Computed values

tetragonal BaRh2Sn2 in #139; DFT-HSE06; density of states within about 0.2 eV of the Fermi level 0.288 states/eV per atom
Co2Pt2IrAl in P4mm; MACE-MPA-0 (machine-learned potential); elastic constant C44 136.8 GPa; Poisson's ratio (Hill average) 0.313; longitudinal speed of sound in a polycrystal 4.900 km/s; transverse speed of sound in a polycrystal 2.558 km/s; elastic Debye temperature 357.1 K